DFT results

With HISS, we obtain for N-for-O substitution with extra F near the interface of a-SiO₂ capping a-InGaZnO₄ (model 2) (d_int = 6.4 Å (in a-InGaZnO₄, from interface #1)) (remark: one site in one model; includes a wider rearrangement of the stack; an unsure charge correction; not checked against measurements) an energy required to remove the F atom to a free neutral atom at fixed defect charge +3 of 3.32 eV and a binding energy of F relative to a free F atom (positive if bound), Fermi level at midgap of amorphous InGaZnO₄ of 2.23 eV.

Calculations on an O vacancy with added F near the interface of amorphous HfO2 on monolayer WSe2 (d_int = 2.0 Å (in a-HfO₂, from interface #1)) with r²SCAN+rVV10 (remark: one site in one model; includes a wider rearrangement of the stack; not checked against measurements) yield an energy required to remove the F atom to a free neutral atom at fixed defect charge +1 of 7.42 eV.

With HSE06 hybrid DFT, we obtain for O vacancy with added F near the amorphous HfO₂/amorphous InGaZnO₄ interface (d_int = 1.1 Å (in a-HfO₂, from interface #1)) (remark: one site in one model; includes a wider rearrangement of the stack; not checked against measurements) an energy required to remove the F atom to a free neutral atom at fixed defect charge +1 of 7.38 eV.

With HISS, we obtain for a Ga dangling bond (backed by three N) with added F near the interface of SiO2 on the polar faces of Al0.25Ga0.75N (Al₀.₂₅Ga₀.₇₅N side of interface 1 with SiO₂ (Al₀.₂₅Ga₀.₇₅N(0001), metal polarity), distance 0.6 Å) (remark: one site in one model; the site was built around H, so may be tight; a lower structure may be missing; the passivant also bonds to other atoms; not checked against measurements) an energy required to remove the F atom to a free neutral atom at fixed defect charge 0 of 5.49 eV, a F BE w.r.t. isolated atom (Fermi level at Al₀.₂₅Ga₀.₇₅N VB maximum, positive = bound) of 1.91 eV, a binding energy with respect to free atomic fluorine for a mid-gap Fermi level in Al₀.₂₅Ga₀.₇₅N (positive means favourable) of 4.21 eV and an energy released on binding a free F atom with the Fermi level at the bottom of the Al₀.₂₅Ga₀.₇₅N conduction band of 5.14 eV.

With r2SCAN meta-GGA, we obtain for an O vacancy with added F near the interface of Al2O3 on Al0.25Ga0.75N(0001) (interface 1, Al₀.₂₅Ga₀.₇₅N (0001) (Ga face)/amorphous Al₂O₃, d = 0.8 Å into the Al₂O₃) (remark: one site in one model; a nearby site is lower; a lower state of another sort isn't counted; a lower structure may be missing; not checked against measurements) a F BE w.r.t. isolated atom (Fermi level at Al₀.₂₅Ga₀.₇₅N VB maximum, positive = bound) of 4.91 eV and a binding energy with respect to free atomic fluorine for a mid-gap Fermi level in Al₀.₂₅Ga₀.₇₅N (positive means favourable) of 6.36 eV.

With HISS, we obtain for a Ge dangling bond (backed by two O and one Ge) with added F near the interface of GeO2 on Ge(001) (model 2) (d_int = 1.2 Å (in a-GeO₂, from interface #1)) (remark: one site in one model; the site was built around H, so may be tight; a lower structure may be missing; not checked against measurements) an energy required to remove the F atom to a free neutral atom at fixed defect charge 0 of 5.12 eV, a F binding energy with respect to the isolated atom, Fermi energy at the valence-band edge of Ge (positive if binding is favourable) of 4.37 eV, an energy gained on binding a free fluorine atom when the Fermi level lies at germanium mid-gap of 4.83 eV and an E_b vs. free F atom (E_F = E_C of Ge, positive if bound) of 4.85 eV.

Calculations on an O vacancy with added F near the interface of amorphous HfO2 on monolayer MoS2 (d_int = 1.1 Å (in a-HfO₂, from interface #1)) with r²SCAN+rVV10 (remark: one site in one model; the defect moves or rebonds away from this site; a lower structure may be missing; not checked against measurements) yield a binding energy (positive if bound) relative to a free F atom (Fermi level at the VBM of monolayer MoS2) of 3.85 eV, a binding energy (positive if bound) relative to a free F atom (Fermi level at mid-gap of monolayer MoS2) of 4.71 eV and a binding energy (positive if bound) relative to a free F atom (Fermi level at the CBM of monolayer MoS2) of 5.57 eV.

Calculations on a complex of added fluorine and a trivalent silicon center (back-bonded to three C) near the interface in SiO₂-covered 4H-SiC(11̄00) (site 0.4 Å into 4H-SiC from slab interface 2) with HISS (remark: one site in one model; a nearby site is lower; a lower state of another sort isn't counted; the site was built around H, so may be tight; a lower structure may be missing; not checked against measurements) yield an energy required to remove the F atom to a free neutral atom at fixed defect charge 0 of 6.34 eV.

Calculations on O vacancy with added F near the amorphous HfO₂/amorphous InGa₃Zn₂O₈ interface (d_int = 2.5 Å (in a-InGa₃Zn₂O₈, from interface #1)) with HISS (remark: one site in one model; includes a wider rearrangement of the stack; a lower structure may be missing; not checked against measurements) yield an E_b(F) at E_F = E_V of a-InGa₃Zn₂O₈ (vs. free F atom, E_b > 0 means bound) of 1.85 eV and a binding energy of F relative to a free F atom (positive if bound), Fermi level at midgap of amorphous InGa₃Zn₂O₈ of 3.75 eV.

Calculations on a Si dangling bond with two Si back bonds and one O back bond near the Si(001)/HfO₂ interface after F addition (0.6 Å deep in Si, interface 2, bottom Si(001)/HfO₂ interface) with HISS (remark: one site in one model; the site was built around H, so may be tight; a lower structure may be missing; not checked against measurements) yield an energy required to remove the F atom to a free neutral atom at fixed defect charge 0 of 6.29 eV, a F binding energy with respect to the isolated atom, Fermi energy at the valence-band edge of Si (positive if binding is favourable) of 5.83 eV, an energy gained on binding a free fluorine atom when the Fermi level lies at silicon mid-gap of 6.29 eV and an E_b vs. free F atom (E_F = E_C of Si, positive if bound) of 6.22 eV.

With HSE06 hybrid DFT, we obtain for a Ge dangling bond with two Ge back bonds and one O back bond near the Ge(001)/SiO₂ interface after F addition (0.6 Å deep in Ge, measured from interface 1) (remark: one site in one model; the site was built around H, so may be tight; a lower structure may be missing; not checked against measurements) an energy required to remove the F atom to a free neutral atom at fixed defect charge 0 of 4.87 eV, a F binding energy with respect to the isolated atom, Fermi energy at the valence-band edge of Ge (positive if binding is favourable) of 4.74 eV, an energy gained on binding a free fluorine atom when the Fermi level lies at germanium mid-gap of 4.57 eV and an E_b vs. free F atom (E_F = E_C of Ge, positive if bound) of 4.24 eV.

With HISS, we obtain for O vacancy with added F near the amorphous HfO₂/amorphous In₃GaZn₂O₈ interface (d_int = 6.4 Å (in a-In₃GaZn₂O₈, from interface #1)) (remark: one site in one model; not checked against measurements) an energy required to remove the F atom to a free neutral atom at fixed defect charge +1 of 6.12 eV.

Calculations on O vacancy with added F near the amorphous HfO₂/amorphous InGaZn₄O₇ interface (d_int = 0.6 Å (in a-InGaZn₄O₇, from interface #1)) with HISS (remark: one site in one model; a nearby site is lower; a lower state of another sort isn't counted; includes a wider rearrangement of the stack; a lower structure may be missing; not checked against measurements) yield an E_b(F) at E_F = E_V of a-InGaZn₄O₇ (vs. free F atom, E_b > 0 means bound) of 2.18 eV, a binding energy of F relative to a free F atom (positive if bound), Fermi level at midgap of amorphous InGaZn₄O₇ of 3.88 eV and an energy gain on capture of a free F atom (positive if bound), Fermi level at the a-InGaZn₄O₇ conduction band minimum of 5.57 eV.

Calculations on O vacancy with added F near the amorphous Al₂O₃/amorphous InGaZnO₄ interface (d_int = 2.0 Å (in a-Al₂O₃, from interface #2)) with r2SCAN meta-GGA (remark: one site in one model; a lower structure may be missing; not checked against measurements) yield an E_b(F) at E_F = E_V of a-InGaZnO₄ (vs. free F atom, E_b > 0 means bound) of 3.81 eV, a binding energy of F relative to a free F atom (positive if bound), Fermi level at midgap of amorphous InGaZnO₄ of 4.57 eV and an energy gain on capture of a free F atom (positive if bound), Fermi level at the a-InGaZnO₄ conduction band minimum of 5.32 eV.

Calculations on a Si dangling bond (backed by two Si and one O) with added F near the interface of HfO2/nitrided SiO2 on Si(001) (0.4 Å beneath the top (001) surface of Si in contact with SiO₂, interface 1) with r2SCAN meta-GGA (remark: one site in one model; the site was built around H, so may be tight; a lower structure may be missing; not checked against measurements) yield an energy required to remove the F atom to a free neutral atom at fixed defect charge 0 of 6.25 eV, a F binding energy with respect to the isolated atom, Fermi energy at the valence-band edge of Si (positive if binding is favourable) of 6.25 eV, an energy gained on binding a free fluorine atom when the Fermi level lies at silicon mid-gap of 6.25 eV and an E_b vs. free F atom (E_F = E_C of Si, positive if bound) of 6.25 eV.

With r2SCAN meta-GGA, we obtain for a regular Si-Si bond with added F near the interface of nitrided SiO2 on Si(001) (1.2 Å deep in Si, measured from interface 1) (remark: one site in one model; not checked against measurements) a F binding energy with respect to the isolated atom, Fermi energy at the valence-band edge of Si (positive if binding is favourable) of 4.69 eV, an energy gained on binding a free fluorine atom when the Fermi level lies at silicon mid-gap of 4.31 eV and an E_b vs. free F atom (E_F = E_C of Si, positive if bound) of 4.25 eV.

With HISS, we obtain for O vacancy with added F near the amorphous HfO₂/amorphous In₂O₃ interface (d_int = 1.0 Å (in a-HfO₂, from interface #1)) (remark: one site in one model; a lower structure may be missing; not checked against measurements) an E_b(F) at E_F = E_V of a-In₂O₃ (vs. free F atom, E_b > 0 means bound) of 2.67 eV, a binding energy of F relative to a free F atom (positive if bound), Fermi level at midgap of amorphous In₂O₃ of 4.15 eV and an energy gain on capture of a free F atom (positive if bound), Fermi level at the a-In₂O₃ conduction band minimum of 5.63 eV.

Calculations on an O vacancy with added F near the interface of Al2O3 on GaN(0001) (interface 1, GaN (0001) (Ga face)/amorphous Al₂O₃, d = 0.8 Å into the Al₂O₃) with r2SCAN meta-GGA (remark: one site in one model; not checked against measurements) yield an energy required to remove the F atom to a free neutral atom at fixed defect charge +1 of 6.76 eV and an energy released on binding a free F atom with the Fermi level at the bottom of the GaN conduction band of 5.69 eV.

With HSE06 hybrid DFT, we obtain for a near-interface Ge DB (three Ge back bonds) with extra F in Al₂O₃/Ge(001) (0.5 Å deep in Ge, interface 2, bottom Ge(001)/Al₂O₃ interface) (remark: one site in one model; the site was built around H, so may be tight; a lower structure may be missing; the defect moves or rebonds away from this site; not checked against measurements) an energy required to remove the F atom to a free neutral atom at fixed defect charge 0 of 4.31 eV, a F binding energy with respect to the isolated atom, Fermi energy at the valence-band edge of Ge (positive if binding is favourable) of 4.31 eV, an energy gained on binding a free fluorine atom when the Fermi level lies at germanium mid-gap of 4.06 eV and an E_b vs. free F atom (E_F = E_C of Ge, positive if bound) of 3.72 eV.

Calculations on a Ga dangling bond (backed by three As) with added F near the interface of Al2O3 on In0.5Ga0.5As(110) (0.8 Å into the In₀.₅Ga₀.₅As from interface 2, lower (110) face of In₀.₅Ga₀.₅As against Al₂O₃) with r2SCAN meta-GGA (remark: one site in one model; the site was built around H, so may be tight; a lower structure may be missing; a nearby site is lower; a lower state of another sort isn't counted; not checked against measurements) yield an energy required to remove the F atom to a free neutral atom at fixed defect charge 0 of 5.44 eV, a F BE w.r.t. isolated atom (Fermi level at In₀.₅Ga₀.₅As VB maximum, positive = bound) of 4.53 eV, a binding energy with respect to free atomic fluorine for a mid-gap Fermi level in In₀.₅Ga₀.₅As (positive means favourable) of 4.63 eV and an energy released on binding a free F atom with the Fermi level at the bottom of the In₀.₅Ga₀.₅As conduction band of 4.72 eV.

With r2SCAN meta-GGA, we obtain for an O vacancy with added F near the interface of amorphous Al2O3 on amorphous InGaZn4O7 (0.1 Å into the amorphous Al2O3 from interface 1) (remark: one site in one model; not checked against measurements) an energy required to remove the F atom to a free neutral atom at fixed defect charge +1 of 6.75 eV.

With HISS, we obtain for an N vacancy with added F near the interface of SiO2 on the polar faces of GaN (1.3 Å into the GaN from interface 1, the Ga face, (0001), of GaN against SiO2) (remark: one site in one model; the defect moves or rebonds away from this site; includes a wider rearrangement of the stack; not checked against measurements) an energy required to remove the F atom to a free neutral atom at fixed defect charge 0 of 4.84 eV and an energy released on binding a free F atom with the Fermi level at the bottom of the GaN conduction band of 4.33 eV.

Calculations on a near-interface O vacancy with incorporated F in the Si₄O₅N₂/Si(001) stack (d_int = 0.3 Å (in a-Si₄O₅N₂, from interface #1)) with r2SCAN meta-GGA (remark: one site in one model; its depth differs with its charge; not checked against measurements) yield a F binding energy with respect to the isolated atom, Fermi energy at the valence-band edge of Si (positive if binding is favourable) of 4.75 eV.

Calculations on an O vacancy with added F near the interface of amorphous Al2O3 on bixbyite In2O3(001) (0.1 Å into the amorphous Al2O3 from interface 1) with HISS (remark: one site in one model; includes a wider rearrangement of the stack; not checked against measurements) yield an energy required to remove the F atom to a free neutral atom at fixed defect charge +1 of 5.88 eV and a binding energy with respect to free atomic fluorine for a Fermi level at the conduction-band edge of bixbyite-type In₂O₃ (positive means favourable) of 5.32 eV.